formula	space group	theory	imaginary part of the dielectric constant due to interband transitions at 3 eV	imaginary part of the dielectric constant due to interband transitions at 5 eV
ZrSb	P213, #198	DFT (r2SCAN)	14	15